LaTcRhSi2 in I-4m2, No. 119 was studied in r²SCAN, where its absorption of a small sphere in water (400 to 700 nm) equals 16 μm²/μm³ and its absorption of a small sphere in water (700 to 1350 nm) equals 6.5 μm²/μm³. Within r2SCAN+rVV10, La4GeBiN in Cmcm, No. 63 is found to have a field gradient Vzz (Ge) of -3.57 ×10²¹ V/m², a field gradient's asymmetry (Ge) of 0.81, a quadrupole coupling size (Ge) of 16.9 MHz, a highest NQR line (Ge) of 2.66 MHz, a field gradient Vzz (Bi) of 10.8 ×10²¹ V/m² and a field gradient's asymmetry (Bi) of 0.07. Within r2SCAN + SOC, CsLaMgBr6 in P-31c, No. 163 is found to have a valence spin splitting of 0.00 meV, a valence spin splitting coefficient α of 0.00 eV Å, a conduction spin splitting of 0.00 meV and a conduction spin splitting coefficient α of 0.00 eV Å. KSnF5 in C2/c, No. 15 was studied in r2SCAN shifted to the HSE06 gap, where its onset of direct absorption at 1 per μm equals 7.70 eV, its calculated onset above band gap equals 0.49 eV, its onset of direct absorption at 10 per μm equals 8.17 eV, its direct absorption at 589 nm equals 0.00 per μm and its efficiency of an ideal solar cell 0.5 μm thick by direct absorption equals 0.0 %.